Computed values

crystal & symmetry & case & method & remark & result \\
\hline
amorphous InGaZnO_x (In/Ga/Zn molar ratio 1/3/6) & - & O atom (neighbours Ga at 1.84 Å (which has 4 O), Zn at 1.89 Å (3 O), In at 2.06 Å (5 O); 2.56 Å from the defect) at an O vacancy (charge +2; the missing O was bonded to 1 In and 3 Zn; nearest metals Zn at 2.2 Å, In at 2.4 Å, Zn at 2.8 Å, Ga at 3.0 Å and Zn at 3.0 Å) & r²SCAN ΔSCF & not checked against measurements; a learned potential made the glass; without the cell's charged background, about 0.2 eV higher per unit of positive charge & O 1s chemical shift in binding energy, referenced to the average of all O sites in the defect-free film 0.29 eV \\
a-HfO$_{2}$ on a-Al$_{2}$O$_{3}$ & - & O atom (bonded to 2 Al at 1.73 to 2.11 Å and 1 Hf at 2.00 Å; 3.4 Å from the defect's centre; 0.5 Å into the amorphous Al2O3 from the interface) at interstitial H (charge +1; 1.9 Å into the amorphous Al2O3 from the interface) in a stack & PBEsol ΔSCF on HSE06 geometries & atoms' shifts narrowly missed their lab check; one small model of the interface; the band offset between the layers probably has the wrong sign & O 1s binding energy shift relative to the average inside the defect-free amorphous HfO$_{2}$ 0.99 eV; initial-state (IS) core-level shift ΔE$_{IS}$ of O 1s, with the mean binding energy inside the defect-free amorphous HfO$_{2}$ taken as zero 0.45 eV; ΔBE(O 1s), final-state component, w.r.t. avg. BE inside defect-free a-HfO$_{2}$ 0.54 eV \\
amorphous In-Ga-Zn oxide (In:Ga:Zn = 10:1:1) & - & O atom (neighbours In at 2.11 Å (which has 5 O), In at 2.25 Å (6 O), In at 2.25 Å (5 O), In at 2.30 Å (5 O)), defect-free, quenched sample 4 & HSE06 ΔSCF on r²SCAN geometries & not checked against measurements; a learned potential made the glass & O 1s chemical shift in binding energy, referenced to the average of all O sites in the defect-free film 0.34 eV \\
a-InGaZnO$_{4}$ model prepared by cooling at 270 K/ps & - & O atom (neighbours Zn at 1.93 Å (which has 4 O), Zn at 1.97 Å (3 O), In at 2.01 Å (4 O); 2.52 Å from the defect) at an O vacancy holding one H (charge -1; as H on metal; the missing O was bonded to 2 In, 1 Ga and 1 Zn; nearest metals Zn at 1.8 Å, In at 1.8 Å, Ga at 1.9 Å, In at 2.7 Å and Ga at 3.3 Å) & HSE06 ΔSCF on r²SCAN geometries & not checked against measurements; a learned potential made the glass; it may ionize in a larger cell; metals trap two of the electrons, and in HSE06 such forms are almost never as stable as charge +1; includes a lasting rearrangement of the glass; without the cell's charged background, about 0.2 eV higher per unit of positive charge & O 1s chemical shift in binding energy, referenced to the average of all O sites in the defect-free film -0.49 eV \\
Hf0.5Zr0.5O2/SiO2 on Si(001) & - & O atom (bonded to 1 Zr at 2.08 Å and 2 Hf at 2.12 to 2.16 Å; 4.4 Å into the amorphous Hf0.5Zr0.5O2 from the SiO2/Hf0.5Zr0.5O2 interface nearest the channel's upper face) in a stack & r²SCAN ΔSCF on HSE06 geometries & atoms' shifts narrowly missed their lab check; one small model of the interface; a final state kept from drawing electrons into an empty level; includes this model's interface dipole & ΔE$_{B}$(O 1s) relative to the average inside the amorphous SiO$_{2}$ on the upper channel face -1.77 eV \\
amorphous InGaZnO_x (In/Ga/Zn molar ratio 4/2/3) & - & O atom (neighbours Ga at 1.90 Å (which has 5 O), Ga at 1.93 Å (5 O), Zn at 1.95 Å (4 O), In at 2.28 Å (6 O)), quenched sample no. 1, free of defects & LAK ΔSCF on r²SCAN geometries & not checked against measurements; a learned potential made the glass & O 1s chemical shift in binding energy, referenced to the average of all O sites in the defect-free film 0.36 eV \\
OH-terminated α-cristobalite SiO$_{2}$(101) bearing 4.9 single Si–OH groups per square nanometer & - & O atom (in C6H20HfN3O3Zr; bonded to H, Hf and Zr) of the adsorbed product of the step Hf-O-H* + Zr(NMe2)4 → Hf-O-Zr(NMe2)3* + HNMe2 (earlier: HfCl4 binds at O-H and loses Cl as HCl, then H2O replaces the grafted group's Cl with OH, releasing HCl (three times)), areal coverage of 0.61 per square nanometer & r²SCAN ΔSCF on r²SCAN+rVV10 geometries & not checked against measurements; the product may have lower forms & O 1s chemical shift referenced to the oxygen atom bonded to 2 H in the free H$_{2}$O molecule -2.18 eV; initial-state term of ΔE$_{B}$(O 1s) relative to O attached to 2 H in H$_{2}$O gas 0.56 eV; screening contribution to the O 1s binding energy shift with respect to O bound to 2 H atoms in gaseous H$_{2}$O -2.74 eV \\
a-HfO$_{2}$ between two W(110) contacts (6.2 extra O/nm²) & - & O atom (bonded to 3 W at 2.09 to 2.15 Å and 1 Hf at 2.25 Å; 1.4 Å outside the electrode's outer plane) in a stack & PBEsol ΔSCF on r²SCAN geometries & atoms' shifts narrowly missed their lab check; one small model of the interface; the stack has a lower, rebuilt form; the shift's zero is unsure by a few tenths of an eV & ΔBE(O 1s) vs. the mean in amorphous HfO$_{2}$ at 3–5.5 Å from the metal 0.17 eV; O 1s core-level shift in the initial-state approximation with respect to the mean line in the amorphous HfO$_{2}$ between 3 and 5.5 Å from the metal 0.94 eV; final-state contribution to the O 1s core-level shift relative to the mean line in amorphous HfO$_{2}$ 3 to 5.5 Å from the metal -0.77 eV \\
SiO$_{2}$ on (001) silicon (model 3) & - & O atom (bonded to 2 Si at 1.61 to 1.66 Å with an angle of 133°; 5.2 Å from the defect's centre; 1.6 Å into the amorphous SiO2 from the interface) at a regular Si-Si bond with added F (charge -1; 0.4 Å into the Si from the interface) in a stack & PBEsol ΔSCF on HSE06 geometries & atoms' shifts narrowly missed their lab check; one small model of the interface; the passivant doesn't stay bonded at the defect; the named bond stays whole, and another breaks & O 1s core-level shift (CLS) referenced to the same atom in the defect-free cell -0.54 eV; initial-state component of the O 1s CLS vs. the same atom in the defect-free cell -0.58 eV; final-state contribution to the O 1s core-level shift relative to the same atom without the defect 0.04 eV \\
rutile GeO2 & P42/mnm & vacancy of Ge next to interstitial H, charge -3, atom: O with 1 H at 0.99 Å and 2 Ge at 1.88 to 1.89 Å, 1.0 Å from the defect & HSE06 ΔSCF on r²SCAN geometries & such values missed their lab check & O 1s core-level binding energy shift from the defect-free crystal -0.13 eV \\
Mo(110)/m-HfO$_{2}$(010)/Mo(110) MIM structure with 5.6 added oxygen atoms per nm² & - & O atom (bonded to 4 Hf at 2.12 to 2.40 Å; 2.2 Å from the defect's centre; 4.0 Å into the monoclinic HfO2(010) from the electrode's outer plane) at an O vacancy (1.9 Å into the monoclinic HfO2(010) from the electrode's outer plane) in a stack & PBEsol ΔSCF on r²SCAN geometries & atoms' shifts narrowly missed their lab check; one small model of the interface & O 1s core-level shift (CLS) referenced to the same atom in the defect-free cell 0.14 eV; initial-state component of the O 1s CLS vs. the same atom in the defect-free cell 0.33 eV; final-state contribution to the O 1s core-level shift relative to the same atom without the defect -0.19 eV \\
amorphous InGaZnO_x (In/Ga/Zn molar ratio 1/1/4) & - & O atom (neighbours Zn at 1.87 Å (which has 4 O), Zn at 1.94 Å (5 O), Zn at 2.03 Å (6 O), Ga at 2.04 Å (5 O)), quenched sample no. 3, free of defects & LAK ΔSCF on r²SCAN geometries & not checked against measurements; a learned potential made the glass & O 1s chemical shift in binding energy, referenced to the average of all O sites in the defect-free film -0.41 eV \\
Si2N2O & Cmc21 & N on O's site next to a vacancy of O, charge -1, atom: O with 2 Si at 1.62 to 1.63 Å, 3.6 Å from the defect & r²SCAN ΔSCF & such values missed their lab check & O 1s core-level binding energy shift from the defect-free crystal -0.65 eV; initial-state term of ΔE$_{B}$(O 1s) (defective minus perfect crystal) -0.65 eV; final-state contribution to the O 1s core-level shift relative to the perfect crystal 0.00 eV \\
gallium zinc oxide (amorphous, 2 Ga per 1 Zn) & - & O atom (neighbours Zn at 1.95 Å (which has 4 O), Zn at 1.98 Å (4 O), Zn at 2.09 Å (3 O), Zn at 2.09 Å (5 O); 2.67 Å from the defect) at interstitial H (charge -1; as H on metal; nearest metals Zn at 1.7 Å, Zn at 1.8 Å, Zn at 1.9 Å, Ga at 3.1 Å and Ga at 3.5 Å) & HSE06 ΔSCF on r²SCAN geometries & not checked against measurements; a learned potential made the glass; usually not the lowest form at this charge; includes a lasting rearrangement of the glass; without the cell's charged background, about 0.2 eV higher per unit of positive charge & O 1s chemical shift in binding energy, referenced to the average of all O sites in the defect-free film -1.13 eV \\
amorphous InGaZnO_x (In/Ga/Zn molar ratio 5/1/3) & - & O atom (neighbours In at 2.12 Å (which has 6 O), In at 2.14 Å (6 O), In at 2.20 Å (5 O), In at 2.25 Å (6 O); 2.53 Å from the defect) at interstitial H (charge -1; as H on metal; nearest metals In at 1.9 Å, In at 1.9 Å, In at 2.5 Å, In at 2.8 Å and Zn at 3.3 Å) & HSE06 ΔSCF on r²SCAN geometries & not checked against measurements; a learned potential made the glass; usually not the lowest form at this charge; without the cell's charged background, about 0.2 eV higher per unit of positive charge & O 1s chemical shift in binding energy, referenced to the average of all O sites in the defect-free film -0.73 eV \\
bare Rh(111) & - & O atom (bonded to C, and to Rh of the surface; one of 3 alike) of intact adsorbed dicobalt hexacarbonyl tert-butylacetylene, coverage 1.01 per nm² & PBEsol ΔSCF on r²SCAN+rVV10 geometries & not checked against measurements; at best metastable, as a reacted form is lower & core-level O 1s binding-energy shift (relative to O bonded to C in gaseous CCTBA, after adding the adsorbate-free surface's work function) -3.30 eV \\
amorphous InGaZnO_x (In/Ga/Zn molar ratio 2/2/1) & - & O atom (of a hydroxyl; neighbours In at 2.17 Å (which has 5 O), In at 2.30 Å (6 O), In at 2.52 Å (6 O); H at 0.992 Å; 0.99 Å from the defect) at interstitial H (charge -1; as a hydroxyl; nearest metals In at 2.6 Å, Ga at 2.7 Å, In at 2.8 Å, In at 2.9 Å and In at 2.9 Å) & LAK ΔSCF on r²SCAN geometries & a learned potential made the glass; the structure isn't a minimum in HSE06; metals trap two of the electrons, and in HSE06 such forms are almost never as stable as charge +1; includes a lasting rearrangement of the glass; without the cell's charged background, about 0.2 eV higher per unit of positive charge & O 1s chemical shift in binding energy, referenced to the average of all O sites in the defect-free film 0.72 eV \\
clean Mo(110) surface & - & O atom (bonded to C, and to 3 Mo of the surface) of intact adsorbed EtCOOH, areal coverage of 0.89 per square nanometer & PBEsol ΔSCF on r²SCAN+rVV10 geometries & not checked against measurements & core-level O 1s binding-energy shift (relative to O bonded to C in gaseous EtCOOH, after adding the adsorbate-free surface's work function) -1.40 eV \\
amorphous In-Ga-Zn oxide (In:Ga:Zn = 2:1:1) & - & O atom (neighbours Ga at 1.82 Å (which has 4 O), In at 2.13 Å (6 O), In at 2.31 Å (5 O); 2.36 Å from the defect) at an O vacancy (charge 0; the missing O was bonded to 2 Ga and 1 Zn; nearest metals Ga at 1.4 Å, Ga at 1.5 Å, Zn at 2.1 Å, Ga at 2.8 Å and Ga at 3.7 Å) & LAK ΔSCF on r²SCAN geometries & not checked against measurements; a learned potential made the glass & O 1s chemical shift in binding energy, referenced to the average of all O sites in the defect-free film 0.11 eV \\
gallium zinc oxide (amorphous, 1 Ga per 1 Zn) & - & O atom (neighbours Ga at 1.81 Å (which has 4 O), Zn at 1.86 Å (3 O), Zn at 1.96 Å (4 O); 2.75 Å from the defect) at an O vacancy holding one H (charge +1; as H on metal; the missing O was bonded to 2 Ga and 2 Zn; nearest metals Ga at 1.8 Å, Zn at 2.0 Å, Ga at 2.5 Å, Zn at 2.7 Å and Zn at 2.9 Å) & HSE06 ΔSCF on r²SCAN geometries & not checked against measurements; a learned potential made the glass; without the cell's charged background, about 0.2 eV higher per unit of positive charge & O 1s chemical shift in binding energy, referenced to the average of all O sites in the defect-free film 0.19 eV \\
bixbyite In2O3 & Ia-3 & Ge on In's site next to Si on In's site, charge +2, on the In site with 6 O at 2.13 to 2.23 Å, atom: O with 1 Si at 1.69 Å and 2 In at 2.32 to 2.47 Å, 1.7 Å from the defect & PBEsol ΔSCF on r²SCAN geometries & such values missed their lab check & O 1s core-level binding energy shift from the defect-free crystal 1.02 eV \\
Al$_{2}$O$_{3}$-on-GaN heterostructure with (0001) substrate orientation & - & O atom (bonded to 3 Al at 1.73 to 1.84 Å; 1.4 Å from the defect's centre; 3.6 Å into the amorphous Al2O3 from the interface at the Ga face (0001) of GaN) at an O vacancy (charge +2; 2.7 Å into the amorphous Al2O3 from the interface at the Ga face (0001) of GaN) in a stack & r²SCAN ΔSCF on HSE06 geometries & atoms' shifts narrowly missed their lab check; one small model of the interface; the glass has partly ordered; includes a wider rearrangement of the stack; atoms move off their sites & O 1s core-level shift (CLS) referenced to the same atom in the defect-free cell 1.64 eV \\
A-type La$_{2}$O$_{3}$ & - & Zn$_\text{La}$ center, charge -1, atom: O with 5 La at 2.42 to 2.81 Å, 3.5 Å from the defect & r²SCAN ΔSCF & such values missed their lab check & O 1s BE shift referenced to the same crystallographic site in the pristine host -0.34 eV; O 1s XPS chemical shift vs. the mean of all oxygen sites in the defect-free crystal -0.60 eV; initial-state contribution to the O 1s core-level shift relative to the same site in the perfect crystal -0.40 eV; final-state relaxation contribution to the O 1s BE shift from the perfect-lattice value at the same site 0.06 eV \\
clean Ir(111) surface & - & O atom (in CO; bonded to C) of reacted COS (split into CO (on Ir) and S (on Ir)), areal coverage of 0.98 per square nanometer & r²SCAN ΔSCF on r²SCAN+rVV10 geometries & not checked against measurements; other products may be lower & O 1s BE shift (after adding the work function of the surface without adsorbates, reference: O attached to C in COS vapor) -2.74 eV; O 1s initial-state shift vs. C-bound O in COS(g), adsorbate-free surface work function added 0.33 eV; final-state term of ΔBE(O 1s) vs. O bonded to C in gas-phase COS, after adding the work function Φ of the adsorbate-free surface -3.07 eV \\
bare Si(100) p(2×2) surface with tilted dimers & - & O atom (in C5H7O; bonded to C, and to Si of the surface) of reacted acetylacetone (enol) (split into C5H7O (on Si) and OH (on Si)), areal coverage of 0.85 per square nanometer & HSE06 ΔSCF on r²SCAN+rVV10 geometries & not checked against measurements; other products may be lower; less sure, as electrons probably drifted into a level that the hole pulls down & chemical shift ΔE$_{b}$ of the O 1s photoelectron line against C-bonded O in acetylacetone vapour 0.68 eV \\
monoclinic HfO$_{2}$(001) film on an amorphous SiO$_{2}$ substrate & - & O atom (bonded to 4 Hf at 2.11 to 2.52 Å; 2.5 Å from the defect's centre; 2.6 Å into the monoclinic HfO2 from the interface) at an O vacancy (charge 0; 1.5 Å into the monoclinic HfO2 from the interface) in a stack & HSE06 ΔSCF & atoms' shifts narrowly missed their lab check; one small model of the interface & O 1s core-level shift (CLS) referenced to the mean binding energy within the m-HfO$_{2}$ in the absence of the defect 0.29 eV \\
rutile SnO$_{2}$ & - & As$_\text{Sn}$ center, charge +1, atom: O with 1 As at 1.88 Å and 2 Sn at 2.13 to 2.15 Å, 1.9 Å from the defect & PBEsol ΔSCF on r²SCAN geometries & such values missed their lab check & O 1s core-level binding energy shift from the defect-free crystal 0.67 eV \\
clean Ru(0001) surface & - & O atom (bonded to C, and to Ru of the surface; one of 2 alike) of intact adsorbed CoCp(CO)2, areal coverage of 0.99 per square nanometer & RPBE ΔSCF on r²SCAN+rVV10 geometries & not checked against measurements; at best metastable, as a reacted form is lower & core-level O 1s binding-energy shift (relative to O bonded to C in gaseous CoCp(CO)2, after adding the adsorbate-free surface's work function) -3.24 eV \\
a-Al$_{2}$O$_{3}$ on a-In$_{3}$GaZn$_{2}$O$_{8}$ & - & O atom (bonded to 2 Al at 1.72 to 1.83 Å and 1 Zn at 1.92 Å; 0.6 Å into the amorphous Al2O3 from the interface) in a stack & PBEsol ΔSCF on HSE06 geometries & atoms' shifts narrowly missed their lab check; one small model of the interface; includes this model's interface dipole & O 1s core-level shift with respect to the mean binding energy in the a-In$_{3}$GaZn$_{2}$O$_{8}$ interior 0.41 eV; ΔE$_{B}$(O 1s, initial state) relative to the amorphous In$_{3}$GaZn$_{2}$O$_{8}$ interior mean -0.63 eV; core-hole screening contribution to the O 1s shift with respect to the average line in the interior of the amorphous In$_{3}$GaZn$_{2}$O$_{8}$ 1.04 eV \\
stack of ZrO$_{2}$ (monoclinic, (010) orientation) between TiN(001) electrodes with its oxygen content raised by 5.5 atoms/nm² & - & O atom (bonded to 2 Ti at 1.93 to 2.07 Å and 1 Zr at 2.13 Å; 2.0 Å into the monoclinic ZrO2(010) from the electrode's outer plane) in a stack & PBEsol ΔSCF on r²SCAN geometries & atoms' shifts narrowly missed their lab check; one small model of the interface; the shift's zero is unsure by a few tenths of an eV & oxygen 1s binding energy minus its average over the monoclinic ZrO$_{2}$(010) region 3 to 5.5 Å away from the metal -0.72 eV; O 1s binding energy shift due to initial-state effects, relative to the line averaged over the region of monoclinic ZrO$_{2}$(010) lying 3 to 5.5 Å from the metal -0.08 eV; screening part of the O 1s CLS vs. the mean line in m-ZrO$_{2}$(010) at 3–5.5 Å from the metal -0.64 eV \\
orthorhombic Hf0.5Zr0.5O2 between W(001) electrodes with 6.0 more O per nm² & - & O atom (bonded to 1 W at 1.92 Å and 2 Zr at 2.09 Å; 1.7 Å into the orthorhombic Hf0.5Zr0.5O2 from the electrode's outer plane that the polarization points towards) in a stack & PBEsol ΔSCF on r²SCAN geometries & atoms' shifts narrowly missed their lab check; one small model of the interface; the stack has a lower, rebuilt form; the shift's zero is unsure by a few tenths of an eV & O 1s CLS (ref. mean BE in o-Hf$_{0.5}$Zr$_{0.5}$O$_{2}$, 3–5.5 Å away from the metal) -0.29 eV; initial-state part of the O 1s shift (relative to the mean line 3 to 5.5 Å from the metal in the orthorhombic Hf0.5Zr0.5O2) 0.17 eV; final-state (screening) part of the O 1s shift (relative to the mean line 3 to 5.5 Å from the metal in the orthorhombic Hf0.5Zr0.5O2) -0.46 eV \\
indium gallium oxide (amorphous, 1 In per 1 Ga) & - & O atom (neighbours Ga at 1.88 Å (which has 5 O), Ga at 1.89 Å (4 O), In at 2.17 Å (5 O)), quenched sample no. 1, free of defects & HSE06 ΔSCF on r²SCAN geometries & not checked against measurements; a learned potential made the glass & O 1s chemical shift in binding energy, referenced to the average of all O sites in the defect-free film -0.02 eV \\